Simulation summary

compound; space group; theory; result
Na2LiMoCl6; R3; r2SCAN+U; electron effective mass 4.30 m₀
ScPt5; Cmmm; r2SCAN meta-GGA; absorptive part ε_2 of the interband dielectric function averaged from 800 to 2500 nm 50
ZrPt2Cu2; C2/m; r2SCAN meta-GGA; "reflectance dip wavelength 400 nm; reflectivity at the dip wavelength 47 %"
La2Rh2In; P4/mbm; r2SCAN meta-GGA; "EFG V_zz (In) 6.32 ×10²¹ V/m²; indium electric field gradient (EFG) asymmetry parameter 0.00; In quadrupolar coupling constant C_Q (absolute value) 118 MHz; In NQR frequency ν_NQR (highest line) 19.7 MHz"
FrCuO2; Cmcm; HSE06 hybrid DFT; "calculated direct band gap 3.22 eV; calculated E_g (with SOC) 2.93 eV; calculated smallest direct gap including spin–orbit coupling (SOC) 3.19 eV"
C13H17BrCl2N2OPtS; P-1; HSE06 hybrid DFT; calculated energy band gap 4.74 eV
Rb4SiS4; P4_2/nmc; HSE06 hybrid DFT; calculated energy band gap 3.85 eV
Ba2CrTaSe6; C2/m; r2SCAN+rVV10; "minimum Cr–Se interatomic distance 2.51 Å; minimum Ta–Se interatomic distance 2.55 Å; minimum Ba–Se interatomic distance 3.17 Å"
(NH4)2Zn5(HPO3)6·4H2O; P-1; r2SCAN+rVV10; "N 2p orbital occupancy per atom 4.2; normalized first moment of the occupied N 2p projected density of states about the VBM -6.78 eV; H 1s orbital occupancy per atom 0.6; normalized first moment of the occupied H 1s projected density of states about the VBM -5.44 eV; Zn 3d orbital occupancy per atom 9.9; normalized first moment of the occupied Zn 3d projected density of states about the VBM -3.63 eV"
Ti2TaW; Imma; r2SCAN meta-GGA; "ρλ along the worst axis 14.6 ×10⁻¹⁶ Ω m²; spin polarization of the current 10 %"
C8H9BCuF6N4; P4/nbm; r2SCAN+rVV10; "hydrostatic pressure coefficient of the energy gap -14.5 meV/GPa; calculated volume deformation potential of the band gap a_V 0.53 eV; calculated direct-gap volume deformation potential a_V 0.52 eV; bulk modulus −V(∂P/∂V) 36.4 GPa"
LaCo2Al5; Immm; r2SCAN meta-GGA; "unscreened intraband plasma energy 4.13 eV; minimum Drude plasma frequency over polarization directions 3.19 eV; energy of the lowest-lying plasmon 14.94 eV; percentage of solar radiation absorbed by an opaque slab 44 %; visible light transmission (VLT) through a 10 nm film 27 %; width of the energy range where the principal components of Re ε differ in sign 0.00 eV"